* anticotunnite sodium sulphide: PET-OMAD-S (machine-learned potential) enthalpy of formation -1.0 eV per atom; vs experiment: Na2S (cubic, Fm-3m): formation enthalpy = -372 kJ/mol (298 K)
* MoPtS2Te2 in P-6m2: PBE+D3(BJ) enthalpy of formation -0.1 eV per atom
* Ca2NiVO6 in Fm-3m: PBE+U enthalpy of formation -2.4 eV per atom
* ScAsO4 (scandium arsenate) in I-4: r2SCAN enthalpy of formation -2.3 eV per atom
* GaLaSe3 in R3c: PBE enthalpy of formation -1.2 eV per atom
* Pt3Sn7 in Im-3m: PBEsol enthalpy of formation -0.3 eV per atom
* MnCo2Fe3 in P-3m1: PBE enthalpy of formation 0.0 eV per atom
* ZrLu4O4Se4 in C2/m: r2SCAN (remark: doubtful: it includes the strain energy of another functional's geometry) enthalpy of formation -3.0 eV per atom
* GaPt2Co2Ge in P-6m2: PBEsol enthalpy of formation -0.2 eV per atom
* Co2Pt2GeSi3 in Pm: r²SCAN+rVV10 (remark: doubtful: it includes the strain energy of another functional's geometry) enthalpy of formation -0.5 eV per atom
* NiW2 in Fm-3m: r²SCAN+rVV10 enthalpy of formation 0.9 eV per atom
* ilmenite-type manganese metagermanate: MS2 (remark: doubtful: it includes the strain energy of another functional's geometry) enthalpy of formation -1.8 eV per atom